DFT results

When an O vacancy with added S near the interface of amorphous Al2O3 on amorphous InGaZnO4 (0.7 Å into the amorphous InGaZnO4 from interface 2) is calculated with HISS (remark: one site in one model; shallow levels aren't counted; the passivant doesn't stay bonded at the defect; includes a wider rearrangement of the stack; a more oxidized form may be more stable; its depth differs with its charge), the thermodynamically stable charge state with EF at the valence band maximum of amorphous InGaZnO4 is 6 e.

When Zn substituting for Si near the a-SiO2/a-InGaZnO4 interface (5.7 Å into the amorphous SiO2 from interface 2, at a site bonded to 4 O) is calculated with HSE06 (remark: one site in one model; shallow levels aren't counted; includes a wider rearrangement of the stack), the thermodynamically stable charge state with EF at the valence band maximum of amorphous InGaZnO4 is 0.00 e and the stable charge q with the Fermi energy at the amorphous InGaZnO4 conduction-band edge is -2 e.